DFT results

hydroxylated anatase TiO2(001), with 4.7 terminal OH per nm², surface Ti atom (bonded to 5 O, and to Cl of the adsorbate; 1.6 Å below the adsorbate-free surface's top heavy atom) beside intact adsorbed SiH2Cl2, coverage 0.78 per nm² by r2SCAN ΔSCF on r2SCAN+rVV10 geometries (remark: its lab check passed, but had no case like this; the real surface's full reconstruction is left out; partly dissociated, with a bond stretched by over 18%; its calibration, in a metal, may not carry over; less sure for a transition metal in a compound) -> Ti 2p3/2 core-level binding energy (CLBE, from the surface's pre-adsorption vacuum level, aligned to one measured peak) 463.43 eV